Calculated properties

Crystal & Functional & Remark & E$_{ads}$ at the most favorable site, referenced to the isolated atom, positive for binding [eV] & E$_{TS}$ − E$_{free}$ atom for penetration through the sheet [eV] & Energy at the most stable site relative to an adatom on the pristine sheet [eV] & E$_{TS}$ for penetration vs. adatom on the pristine sheet [eV] \\
\hline
single Zr atom on Se-deficient freestanding monolayer 1T-HfSe$_2$, with a closest pair of Se atoms removed from the top and bottom surfaces & HSE06+rVV10 on r2SCAN+rVV10 geometries & the same calculation in r2SCAN+rVV10 missed its lab check; the empty opening is metastable & 5.44 & -4.15 & -0.69 & 0.61 \\